{"formula": "interstitial O in amorphous In-Ga-Zn oxide (In:Ga:Zn = 3:2:1)", "case": "at a site where it rests at charge 0 as a peroxide ion, with O bonded to Ga at 1.86 Å, In at 2.18 Å, and O bonded to Ga at 2.16 Å, In at 2.17 Å, Fermi level at the conduction band minimum, against ½O2", "xc": "HSE06 (relaxed in HSE06)", "remark": "a learned potential made the glass; not checked against measurements, and a related check on crystals missed; one site in one model", "formation energy at charge 0 [eV]": 0.58, "formation energy at charge -2 [eV]": -0.62}
{"formula": "the gas-phase reaction Ti(OMe)4 + NH3 → Ti(NH2)(OMe)3 + MeOH", "xc": "CCSD(T)//PBE0-D3(BJ)", "remark": "not checked against measurements", "enthalpy of reaction at 298 K [kJ/mol]": 65.8}
{"formula": "aqueous cleavage of the Si-C bond of SiF-CH2 at a corner of the cage Si4(CH2)6, whose other corners bear H (a cluster model of SiC) by HF2⁻", "case": "3 extra explicit H2O, [etchant] = 1 M, associative pathway", "xc": "PBE0-D3(BJ)/SMD//B3LYP-D4", "remark": "this method missed its lab check", "complexation free energy at 25 °C (reactant complex minus separated reactants) [kJ/mol]": 30.2, "G_rel of the 1st TS (forming Si–F bond, 25 °C, zero at separated reactants) [kJ/mol]": 108.6, "free energy of the adduct intermediate relative to the isolated reactants at 25 °C [kJ/mol]": 104.7, "Gibbs free energy change ΔG on going from the separated reactants to the second TS (Si–C scission and hydrogen transfer) at 25 °C [kJ/mol]": 166.8, "ΔG_PC relative to isolated reactants (T = 25 °C) [kJ/mol]": -28.9}
{"formula": "individual S atom on a suspended, defect-free single-layer h-BN membrane", "xc": "HSE06-D3(BJ) on r2SCAN+rVV10 geometries", "remark": "r2SCAN+rVV10 missed the one such barrier measured; bonds of the sheet break open; the atom probably desorbs more easily than it passes; partly strain, at r2SCAN+rVV10's lattice constant", "activation barrier for migration from the landing site through the 2D layer [eV]": 6.89}